{"compound": "V2CrGe6", "space_group": "C222", "method": "r²SCAN+SOC", "μ_orb of Cr (spins ∥ c) [μ_B]": -0.002, "Cr orbital moment for magnetization along the b axis [μ_B]": 0.002}
{"compound": "Al₃FeTa₂", "space_group": "P6₃/mmc", "method": "r²SCAN+SOC", "μ_orb of Ta (spins ∥ a) [μ_B]": -0.013}